DFT results

formula; symmetry; theory; result
Ba2Mn2CoAs2O2; I4/mmm; r²SCAN; magnetic moment per atom 0.00 μB per atom
Hf3Ta2O11; P21/c; HSE06; "theoretical minimum direct band gap 4.84 eV; crystallographic density D_x 10.73 g/cc; formation energy ΔE_cp relative to the most competing phases 25 meV per atom"
MgCr2S4; Fd-3m; r2SCAN+rVV10; "crystallographic density D_x 3.26 g/cc; formation energy ΔE_cp relative to the most competing phases -11 meV per atom; atomisation energy per atom 4.34 eV/atom"
RuIr2B2; P63/mmc; r²SCAN; "crystallographic density D_x 15.07 g/cc; atomisation energy per atom 6.81 eV/atom; DOS at the Fermi level 0.57 per eV per atom"